Simulation summary

| Formula | Case | Functional | Remark | Contribution of the assigned motion to the band [%] |
|---|---|---|---|---|
| α-cristobalite SiO2(101) with 4.9 single silanols per nm² | band of the umbrella of SiH3 bonded to O (mixed with the Si-O stretch of O bonded to Hf and Si; antisymmetric Hf-O stretch of O bonded to Hf and Si; the higher in wavenumber of 2 such; one mode per cell) at the reacting site after the step Hf-O-H* + SiH3(NiPr2) → Hf-O-SiH3* + HNiPr2 (earlier: HfCl4 binds at O-H and loses Cl as HCl, then H2O replaces the grafted group's Cl with OH, releasing HCl (three times)), 1.6 nm² cell | r²SCAN+rVV10 | the product may have lower forms | 22 |
| β-Si3N4(0001) surface terminated with 6.0 NH2 and 6.0 NH per nm² | band of the rock of CH3 bonded to C (mixed with the rock of CH3 bonded to N; C-C stretch of CH3 bonded to C; the highest in wavenumber of 3 such; 2 modes per cell) at the reacting site after the step N-H* + Hf(NEtMe)4 → N-Hf(NEtMe)3* + HNEtMe, lateral cell size 1.5 nm² | r²SCAN+rVV10 | the product may have lower forms | 40 |
| Si(100)-(2×1), with one NH2 and one H on each dimer, and every NH2 on the same side of the row | band of the bend of NH bonded to two Si (mixed with the wag of NH2 bonded to Si; the lower in wavenumber of 2 such; one mode per cell) at the reacting site after the step N-H* + SiMe3(NMe2) → N-SiMe3* + HNMe2, 1.2 nm² cell | r²SCAN+rVV10 | the product may have lower forms | 54 |
| hydroxylated monoclinic HfO2(001) (bridging OH density 7.6 nm⁻²) | band of the Hf-Cl stretch of Cl bonded to two Hf (mixed with the skeletal bend at Hf bonded to Cl and six O; one mode per cell) at the reacting site after the step O-H* + HfCl4 → O-HfCl3* + HCl, lateral cell size 1.1 nm² | r²SCAN+rVV10 | the product may have lower forms; less sure, as it couples to atoms that were held | 62 |